interstitial O impurity at the asymmetric Σ75 grain boundary (3 -4 0)/(2 -11 10) of bcc Mo, misorientation angle 52.2°, site 104 of 142, sorted from most to least stable with an ML potential, 0.67 solute atoms nm⁻² by RPBE (remark: not checked against measurements) => segregation energy E_seg, referenced to the lowest-energy site in bulk Mo (negative means segregation is favorable) -0.92 eV